Calculations on an In atom (bonded to 6 O at 2.12 to 2.30 Å) in amorphous In-Ga oxide (In:Ga = 3:1) (defect-free, quenched sample 4) with r2SCAN with semicore states (remark: such values missed their lab check, which had only other elements; a learned potential made the glass) yield a ¹¹⁵In quadrupolar coupling constant C_Q of 163 MHz. Calculations on an In atom (bonded to 4 O and 1 H; to 5 O without the defect; 2.05 Å from the defect) at an O vacancy holding two H (charge +2; as one H on metal and a hydroxyl; the missing O was bonded to 3 In and 1 Zn; nearest metals Zn at 1.9 Å, In at 2.0 Å, In at 2.3 Å, In at 2.9 Å and Zn at 3.7 Å) in amorphous In-Ga-Zn oxide (In:Ga:Zn = 1:1:2) with HSE06 on r2SCAN geometries (remark: such values missed their lab check, which had only other elements; a learned potential made the glass) yield a ¹¹⁵In quadrupolar coupling constant C_Q of 240 MHz. Calculations on an In atom (bonded to 5 O; 2.57 Å from the defect) at interstitial H (charge +1; as a hydroxyl; nearest metals Ga at 2.4 Å, In at 2.6 Å, Ga at 2.8 Å, Ga at 2.9 Å and Zn at 3.0 Å) in am-InGaZnO₄ with LAK on r2SCAN geometries (remark: such values missed their lab check, which had only other elements; a learned potential made the glass; includes a lasting rearrangement of the glass) yield a ¹¹⁵In quadrupolar coupling constant C_Q of -275 MHz. With HSE06 on r2SCAN geometries, we obtain for an In atom (bonded to 6 O; 3.54 Å from the defect) at interstitial H (charge -1; as a hydroxyl; nearest metals In at 2.6 Å, In at 2.7 Å, In at 3.0 Å, In at 3.2 Å and In at 3.2 Å) in am-In₂O₃ (remark: such values missed their lab check, which had only other elements; a learned potential made the glass; it may ionize in a larger cell; metals trap two of the electrons, and in HSE06 such forms are almost never as stable as charge +1; includes a lasting rearrangement of the glass; the sign means little, as η is near 1) a ¹¹⁵In quadrupolar coupling constant C_Q of 195 MHz. Calculations on an In atom (bonded to 5 O; 2.51 Å from the defect) at an O vacancy (charge 0; the missing O was bonded to 2 In and 2 Zn; nearest metals Zn at 1.6 Å, Zn at 1.9 Å, In at 2.1 Å, In at 2.5 Å and Ga at 3.4 Å) in amorphous indium gallium zinc oxide with an atomic ratio of In:Ga:Zn = 2:1:1 with LAK on r2SCAN geometries (remark: such values missed their lab check, which had only other elements; a learned potential made the glass) yield a ¹¹⁵In quadrupolar coupling constant C_Q of -155 MHz. With HSE06 on r2SCAN geometries, we obtain for an In atom (bonded to 4 O at 2.02 to 2.09 Å) in amorphous indium gallium zinc oxide with an atomic ratio of In:Ga:Zn = 4:1:1 (pristine, quenched model 4) (remark: such values missed their lab check, which had only other elements; a learned potential made the glass) a ¹¹⁵In quadrupolar coupling constant C_Q of -158 MHz. With LAK on r2SCAN geometries, we obtain for an In atom (bonded to 5 O; 3.88 Å from the defect) at an O vacancy (charge +2; the missing O was bonded to 2 In and 1 Ga; nearest metals Ga at 1.9 Å, In at 2.2 Å, In at 2.2 Å, In at 3.4 Å and In at 3.8 Å) in amorphous indium gallium zinc oxide with an atomic ratio of In:Ga:Zn = 3:1:1 (remark: such values missed their lab check, which had only other elements; a learned potential made the glass; includes a lasting rearrangement of the glass) a ¹¹⁵In quadrupolar coupling constant C_Q of 227 MHz. Calculations on an In atom (neighbours O at 2.14, 2.16, 2.22, 2.22 and 2.32 Å; H at 1.87 Å; nearest metal In at 3.17 Å; 1.87 Å from the defect) at interstitial H (charge -1; as H on metal; nearest metals In at 1.9 Å, In at 2.3 Å, In at 2.7 Å, In at 3.2 Å and Ga at 3.4 Å) in amorphous In-Ga mixed oxide with a molar In-to-Ga ratio of 1:1 with LAK on r2SCAN geometries (remark: such values missed their lab check, which had only other elements; a learned potential made the glass; usually not the lowest form at this charge) yield a ¹¹⁵In quadrupolar coupling constant C_Q of -180 MHz and a quadrupole asymmetry parameter η of 0.12. Calculations on an In atom (bonded to 5 O; to 6 O without the defect; 2.83 Å from the defect) at an O vacancy holding two H (charge +2; as one H on metal and a hydroxyl; the missing O was bonded to 3 In and 1 Zn; nearest metals In at 1.9 Å, In at 2.3 Å, Zn at 2.6 Å, In at 2.8 Å and In at 3.4 Å) in amorphous indium gallium zinc oxide with an atomic ratio of In:Ga:Zn = 10:1:1 with HSE06 on r2SCAN geometries (remark: such values missed their lab check, which had only other elements; a learned potential made the glass) yield a ¹¹⁵In quadrupolar coupling constant C_Q of -316 MHz. With LAK on r2SCAN geometries, we obtain for an In atom (bonded to 5 O at 2.09 to 2.22 Å) in amorphous indium gallium zinc oxide with an atomic ratio of In:Ga:Zn = 2:1:2 (pristine, quenched model 1) (remark: such values missed their lab check, which had only other elements; a learned potential made the glass) a ¹¹⁵In quadrupolar coupling constant C_Q of 180 MHz. With r²SCAN, we obtain for an In atom (bonded to 5 O; 3.90 Å from the defect) at an O vacancy holding one H (charge +1; as H on metal; the missing O was bonded to 1 In, 1 Ga and 2 Zn; nearest metals Ga at 1.7 Å, Zn at 2.1 Å, In at 2.5 Å, Zn at 2.8 Å and Zn at 3.5 Å) in amorphous indium gallium zinc oxide with an atomic ratio of In:Ga:Zn = 4:2:3 (remark: such values missed their lab check, which had only other elements; a learned potential made the glass) a ¹¹⁵In quadrupolar coupling constant C_Q of 233 MHz and a quadrupole asymmetry parameter η of 0.83. Calculations on an In atom (bonded to 5 O; to 6 O without the defect; 2.49 Å from the defect) at interstitial H (charge -1; as H on metal; nearest metals Ga at 1.6 Å, In at 2.5 Å, In at 2.7 Å, Ga at 3.2 Å and Ga at 3.3 Å) in amorphous In-Ga-Zn oxide (In:Ga:Zn = 3:2:1) with r²SCAN (remark: such values missed their lab check, which had only other elements; a learned potential made the glass; usually not the lowest form at this charge; includes a lasting rearrangement of the glass) yield a ¹¹⁵In quadrupolar coupling constant C_Q of 176 MHz and a quadrupole asymmetry parameter η of 0.24. Calculations on an In atom (bonded to 6 O; 3.67 Å from the defect) at an O vacancy (charge 0; the missing O was bonded to 2 In and 2 Zn; nearest metals Zn at 1.5 Å, In at 1.9 Å, In at 2.4 Å, Zn at 2.6 Å and Zn at 3.0 Å) in amorphous In-Zn mixed oxide with a molar In-to-Zn ratio of 1:3 with LAK on r2SCAN geometries (remark: such values missed their lab check, which had only other elements; a learned potential made the glass; it may ionize in a larger cell; includes a lasting rearrangement of the glass) yield a ¹¹⁵In quadrupolar coupling constant C_Q of 110 MHz. With r²SCAN, we obtain for an In atom (bonded to 5 O at 2.06 to 2.27 Å) in amorphous indium gallium zinc oxide with an atomic ratio of In:Ga:Zn = 2:1:3 (pristine, quenched model 1) (remark: such values missed their lab check, which had only other elements; a learned potential made the glass) a ¹¹⁵In quadrupolar coupling constant C_Q of -232 MHz and a quadrupole asymmetry parameter η of 0.57. With r²SCAN, we obtain for an In atom (bonded to 6 O at 2.08 to 2.35 Å) in amorphous In-Ga mixed oxide with a molar In-to-Ga ratio of 1:5 (pristine, quenched model 1) (remark: such values missed their lab check, which had only other elements; a learned potential made the glass) a ¹¹⁵In quadrupolar coupling constant C_Q of 162 MHz and a quadrupole asymmetry parameter η of 0.67. With LAK on r2SCAN geometries, we obtain for an In atom (bonded to 6 O; 3.84 Å from the defect) at an O vacancy holding one H (charge -1; as H on metal; the missing O was bonded to 1 In, 2 Ga and 1 Zn; nearest metals Ga at 1.8 Å, In at 2.0 Å, In at 2.2 Å, Zn at 2.5 Å and In at 3.2 Å) in amorphous indium gallium zinc oxide with an atomic ratio of In:Ga:Zn = 1:2:1 (remark: such values missed their lab check, which had only other elements; a learned potential made the glass; the structure isn't a minimum in HSE06; metals trap two of the electrons, and in HSE06 such forms are almost never as stable as charge +1) a ¹¹⁵In quadrupolar coupling constant C_Q of 124 MHz.